First-principles data

* H/Si(001)-(2×1) with rebonded SB-type steps, reaction Ge2H6(g) + H* → GeH3* + GeH4(g) (exchange with a surface group; the molecule's Ge atom gives one of its own H atoms to the leaving group, and takes the surface's) at a surface Si atom that is rebonded to a step, 4.73 nm² cell: HSE06-D3(BJ)//r2SCAN+rVV10 (remark: not checked against measurements; the saddle covers only part of the step) surface reaction barrier from the adsorbed reactant, E_act 1.59 eV, apparent activation energy (TS relative to the separated reactants) 1.07 eV, reverse barrier height with respect to the products in their adsorbed state 1.63 eV, Ea,overall incl. desorption (largest energy increase from any state to a later one) 1.59 eV
* InGaZnO₄ with an amorphous structure, O atom (bonded to 1 Ga and 3 Zn at 1.85 to 2.13 Å), defect-free, quenched sample 6: r2SCAN with semicore states (remark: such values missed their lab check; a learned potential made the glass) ¹⁷O NMR quadrupolar coupling parameter C_Q -2.73 MHz
* Cu_5/TaC(100) (clean surface), lowest form found, unreacted with the surface: PBEsol (remark: the same calculation in r2SCAN+rVV10 missed its lab check) binding energy per atom relative to isolated adatoms (positive = bound) 0.79 eV, energy cost of splitting off one atom as an isolated adatom 1.08 eV, formation energy per atom relative to the bulk metal 0.67 eV, average binding energy per atom of the supported cluster, free-atom reference (positive = bound) 3.40 eV, energy cost of dividing into two surface-bound clusters with 3 and 2 atoms 0.95 eV
* O_ad on free-standing puckered single-layer GeSe: r2SCAN+rVV10 with spin–orbit coupling (remark: one charge is never the lowest in HSE06 (negative U); an unsure charge correction; such values missed their lab check) (-2/-1) double acceptor level above the valence band 1.09 eV, (-2/-1) double acceptor level below the conduction band 0.48 eV, charge-state transition energy E(-1/-2) on the absolute vacuum scale -3.88 eV
* bare Mo(110) versus hydroxylated monoclinic ZrO2(-111), with 4.5 bridging OH per nm², initial uptake of MoO2Cl2 after the inhibitor bis(dimethylamino)dimethylsilane (100 Pa; a full layer wherever it stays), precursor at 10 Pa: transition-state theory on optB88-vdW//r2SCAN+rVV10 (no better than guessing on published processes) (remark: r2SCAN+rVV10 missed its lab check on sticking probabilities; first steps on ideal surfaces, not a film's selectivity; this approach missed its lab check on selectivity; uptake on Mo(110) is rough) log10 of the ratio of the uptake rate on Mo(110) to that on ZrO₂ at 250 °C 21.0
* gas-phase dissociation ZrCl3(NMe2) → ZrCl3 + NMe2: r2SCAN-D4//ωB97X-D3(BJ) (remark: not checked against measurements) energy required to break the bond at T = 0 K 3.69 eV
* a free-standing (100) film of 6 cation layers cut from brookite (Pbca) TiO2, indexed on a 9.2 × 5.4 × 5.1 Å cell, in-plane lattice relaxed, with areas as cut, bare: HSE06 on r2SCAN+rVV10 geometries (remark: not checked against measurements; the k-mesh can miss a band edge) electron affinity measured from the bulk EC to the mean of the two surface vacuum levels 5.01 eV
* 3C-silicon carbide (No. 216), Ru_Si, neutral: HSE06 (partly with r2SCAN force constants) + T-matrix and Boltzmann transport (remark: the same calculation in r2SCAN missed its lab check; may not be converged in the phonon mesh; from a small supercell, whose images affect the defect strongly) κ_lat(300 K) at a defect concentration of 1×10¹⁷ cm⁻³ 536 W/(m·K), phononic thermal conductivity at 300 K with 1 × 10¹⁸ defects per cubic centimeter 506 W/(m·K), lattice thermal conductivity at 300 K for a defect concentration of 1 × 10¹⁹ cm⁻³ 408 W/(m·K), kph (300 K, defect conc. 1e20 cm⁻³) 227 W/(m·K)